r²SCAN run on Gd10Mg4Zn5 (space group I4/m) finished: net moment = 4.15 μB/atom
r²SCAN+rVV10 run on tetragonal Mn₄SiTe₂ (space group P4/nmm) finished: largest atomic moment = 4.11 μB, magnetisation = 0.00 T, lead of parallel spins over the best other order = -295 meV per magnetic atom